Simulation summary

| Crystal | Symmetry | Case | Method | Remark | Result |
|---|---|---|---|---|---|
| Sc3VP4 | P3m1 | - | HSE06 hybrid DFT | - | average volume per atom 17.4 Å³ per atom |
| Ga2AlInAs3Sb | Cm | +1% biaxial strain in the (100) plane | HSEsol+SOC | - | calculated E$_{g}$^dir 0.780 eV; total energy per atom referenced to zero strain 2.370 meV atom⁻¹; mean in-plane normal stress in the tension-positive convention 1.486 GPa |
| CrMn$_{2}$Ga | Fm-3m | +1.2% equibiaxial strain in (001) | SOGGA | doubtful | magnetization M 0.26 Bohr magnetons per atom |
| Ta$_{8}$MnMo | P-1 | under an applied pressure of 7.5 GPa | MACE-MPA-0 (machine-learned potential) | without LO-TO splitting | highest-frequency Γ mode without LO–TO splitting 244 cm⁻¹ |
| Ir | R-3m | - | DFT-LDA | - | DOS within ~0.2 eV of E$_{F}$ 1.044 states/eV per atom; avg. Fermi velocity v$_{F}$ 5.484 10⁵ m/s |
| IrPt | P4/mmm | - | PET-OMat-S (machine-learned potential) | - | formation energy per atom 0.10 eV atom⁻¹ |
| ZnGa2GeO6 | P-3m1 | - | MACE-MPA-0+D3(BJ) (machine-learned potential) | - | wavenumber of the lowest-lying optical phonon at the Brillouin zone centre (negative if imaginary) 49.22 cm⁻¹ |
| ZrIn$_{2}$Ga | I4/mmm | - | r²SCAN+D3(BJ)-ATM | - | average volume per atom 20.4 Å³ per atom |